{"compound": "LaInZnTe2Se", "space_group": "Pm", "method": "PBEsol", "hole conductivity effective mass (directional harmonic mean) [mₑ]": 0.514, "G_Hill [GPa]": 14.81, "Hill Young's modulus EH [GPa]": 36.48, "Γ-point frequency of the computational cell's topmost phonon branch [cm^-1]": 192.9, "excess enthalpy over a mechanical mixture of P21/m LaInZnTe3 and P21/m LaInZnSe3 [meV/atom]": 10.19, "polycrystalline Poisson's ratio ν (Hill average)": 0.231}
{"compound": "InRhO3 perovskite (100)", "system": "t_film = 8.1 Å", "method": "HSE06", "γ_surf [J m⁻²]": 1.66}
{"compound": "La3GaO6", "space_group": "Cmc21", "system": "H substituting for O (site 1 of 4), 1 in 24", "method": "HSE06", "lattice constant a [Å]": 9.383, "lattice parameter b [Å]": 11.80, "length of lattice vector c [Å]": 5.692, "d_avg (doped site to nearest atom) [Å]": 2.134, "volume change per atom [%]": 0.206}
{"compound": "BaSr4SnS6", "space_group": "C2/m", "method": "r2SCAN", "remark": "doubtful", "hole conductivity effective mass (directional harmonic mean) [mₑ]": 1.066}